Within BEEF-vdW, Va_Al^{0} (site 2 of 5) in ordered W0.5Mo0.5Al5 [P312, no. 149] (simulation box of 36 atoms) (remark: doubtful: the average over energy may be far from the value at the Fermi level itself, and can even change the other way) is found to have an average DOS within approximately ±0.4 eV of the Fermi level of 0.324 states/eV per atom.

Sb_Si in Cu2MnSe4Si [I-42m, no. 121] (1 in every 4 substituted) was studied in PBEsol, where its total spin moment ms of the cell equals 19 Bohr magnetons and its largest single-site spin moment (m_max) equals 4.137 Bohr magnetons.

A (001)-oriented surface of ordered NiGe0.5Si0.5 [P21/m, no. 11] (film 17.0 angstroms in thickness) was studied in PBEsol, where its workfunction equals 4.51 eV.

SeSi2 [P21/m, no. 11] was studied in BEEF-vdW, where its K0 equals 26 GPa.